Simulation summary

When a 2D sheet of Hf4S3Te3Se2 (strained +2% along both in-plane axes) is calculated with DFT (PBE), the average nearest-neighbor distance is 2.665 Å, the vertical height h between the lowest and highest atoms is 3.843 Å, the smallest first-neighbour distance of tellurium is 2.891 Å and the longest Te–neighbour distance in the first coordination sphere is 2.937 Å. When Cd2SeTe (Cm) is calculated with DFT (PBEsol), the volume per atom is 24.6 A^3/atom.